According to WC, La2 Mg1 Pt2 (space group Immm) has a DOS within ~0.2 eV of E_F of 0.676 states/eV per atom. According to LAK, AlB3N3P (space group R3m) has a DOS within ~0.2 eV of E_F of 0.055 states/eV per atom. At the DFT (LDA) level, V2Sn (space group I4/mmm) (at 6 GPa) shows a DOS within ~0.2 eV of E_F of 0.693 states/eV per atom and a mean carrier speed at the Fermi energy of 3.171 10⁵ m/s. At the rSCAN level, Ga1 Hf1 Mo1 (space group I4mm) shows a DOS within ~0.2 eV of E_F of 0.941 states/eV per atom and a mean carrier speed at the Fermi energy of 2.372 10⁵ m/s. According to HSE06+D3(BJ), Pt2 S3 Te1 (space group P3m1) (ε_biax = +3% in the (0001) plane) has a DOS within ~0.2 eV of E_F of 0.142 states/eV per atom, a strain-induced change in total energy of 23.19 meV/atom and an average in-plane stress (tensile positive) of 6.742 GPa. According to DFT-r2SCAN, rutile VO₂ (ε_biax = -0.75% in the (110) plane) has a DOS within ~0.2 eV of E_F of 0.440 states/eV per atom, a near-E_F spin polarization of 100 %, a largest on-site spin moment of 0.960 μB, a strain-induced change in total energy of 2.184 meV/atom and an average in-plane stress (tensile positive) of -4.911 GPa. According to OFR2, Rh1 Ru1 (space group P6̄m2) has a DOS within ~0.2 eV of E_F of 1.086 states/eV per atom and a mean carrier speed at the Fermi energy of 4.643 10⁵ m/s. At the DFT-r2SCAN level, In1 Ni3 Sn2 (space group P6/mmm) (ε_biax = -1.5% in the (0001) plane) shows a DOS within ~0.2 eV of E_F of 0.373 states/eV per atom, a strain-induced change in total energy of 6.553 meV/atom and an average in-plane stress (tensile positive) of -4.243 GPa.